Computed values

C8H7KS2 in P21/c by r2SCAN+rVV10 → hole effective mass along the c axis 16 mₑ, hole effective mass along b 18 mₑ
La2RhSi2 in C2/m by r2SCAN (remark: metallic, and in good metals electrons carry most of the heat) → Pugh's ductility index (B/G) 1.79, vl 4.53 km s⁻¹, vt 2.56 km s⁻¹, average speed of sound 2.85 km s⁻¹, TD 298 K, theoretical minimum κL 0.66 W/(m·K)
Ba3Fe2ZrO8 in P-3m1 by r2SCAN+U → Fe-site Vzz -9.61 ×10²¹ V/m², iron electric field gradient (EFG) asymmetry parameter 0.00, Zr-site Vzz -3.80 ×10²¹ V/m², zirconium electric field gradient (EFG) asymmetry parameter 0.00, abs(CQ) for Zr 16.2 MHz, highest Zr NQR frequency 4.85 MHz
YCu4Zn8 in I4/mmm by r2SCAN → second-order elastic constant C11 207 GPa, second-order elastic constant C12 49.6 GPa, second-order elastic constant C13 78.5 GPa, second-order elastic constant C33 169 GPa, second-order elastic constant C44 31.5 GPa, second-order elastic constant C66 29.2 GPa